Formula, Symmetry, Case, Theory, Remark, Result
GeO2, P42/mnm, "vacancy-assisted diffusion of substitutional In on Ge sites, rutile, 5- charge state", hybrid DFT (HSE06), "The guest and the vacancy have formal charges of one sign, so they may repel, and be kept together only by the definition", migration energy (E_m) parallel to [1 -1 0] 2.77 eV; highest transition state energy for dopant hopping 2.07 eV
AlN, -, "interstitial S (S_i) diffusion, wurtzite, 2- charge state", hybrid DFT (HSE06), "r2SCAN's barrier changed by +0.35 eV from the smaller supercell to the larger, so it may not be converged in the cell's size; r2SCAN's value in the smaller cell, where this and the later corrections are taken, differs from the larger cell's by 0.38 eV; this method missed its lab check", diffusion barrier in the (0 0 1) plane 1.03 eV
ZnSe, -, "Sn migration by the interstitial mechanism, zinc-blende, charge 0", hybrid DFT (HSE06), this method missed its lab check, migration energy for three-dimensional diffusion 0.48 eV
Ga2O3, -, "interstitial Ge (Ge_i) diffusion, β-phase, 2+ charge state", hybrid DFT (HSE06), this method missed its lab check, energy barrier to migration along [0 1 0] 0.83 eV
SiC, P63mc, "interstitial S (S_i) diffusion, 4H, neutral charge state", DFT (r2SCAN), -, migration energy in the (0 0 1) plane 1.32 eV; activation barrier for 3D migration (upper bound) 1.78 eV
Si3N4, -, "Li migration by the interstitial mechanism, β-phase, charge +1", CCSD(T) embedded in RPA+, "In this method r2SCAN's two structures are level within 0.03 eV, so they probably aren't its own minimum and saddle, and its own barrier may be higher; this method missed its lab check", energy barrier to migration along [0 0 1] 0.03 eV
Si, -, "Ge migration by the interstitial mechanism, diamond-cubic, charge +2", hybrid DFT (HSE06), "In r2SCAN, at the highest saddle, a mostly empty level lies below the host's valence edge, so the defect may not quite hold this charge there; In earlier runs, with structures that HSE06 relaxed itself, its barrier was 1.39 eV, so r2SCAN's may not suit this or the later methods", migration energy for three-dimensional diffusion 1.53 eV
AlLaO3, -, "interstitial W (W_i) diffusion, rhombohedral, 2+ charge state, unpaired electrons: 2", hybrid DFT (HSE06), "If the spin changes on the way, to 0 unpaired electrons, the barrier in r2SCAN could be as low as 1.05 eV, or lower if opposite spins part; If the spin changes on the way, to 0 unpaired electrons, the barrier in HSE06 could be as low as 1.02 eV, or lower if opposite spins part; this method missed its lab check", energy barrier to migration along [1 2 -1] 1.48 eV